K2InSn2Cl7 [Imm2] by r²SCAN+rVV10 -> distance to the next valence band 0.31 eV